First-principles data

Calculations on Mo in fcc Cu (at the Σ3 (112)[1$\bar{1}$0] STGB) (substituting for Cu, 1.6 solute atoms per nm²) with r2SCAN (remark: the functionals differ on the solute's moment) yield a μ(Mo solute) of 0.94 Bohr magnetons.